Calculated properties

## orthorhombic RuSc3Br4 (Pnma)
r²SCAN+rVV10 results
shear modulus G: 14 GPa
elastic modulus: 35 GPa

## triclinic Li2H4TeO6 (P1)
r²SCAN+D4 results
shear modulus G: 30 GPa
elastic modulus: 77 GPa

## tetragonal VGeSi (P4/nmm)
DFT (r2SCAN) results
shear modulus G: 117 GPa
elastic modulus: 274 GPa

## Mg2NiIr2Ga (Cmcm)
DFT (r2SCAN) results
shear modulus G: 64 GPa
elastic modulus: 170 GPa